We ran DFT-r2SCAN on TiMoWAl (P4mm) and found that its resistivity times mean free path, ρλ (in the basal plane) is 14.85 10⁻¹⁶ Ω m² and its resistivity times mean free path, ρλ (along c) is 38.95 10⁻¹⁶ Ω m².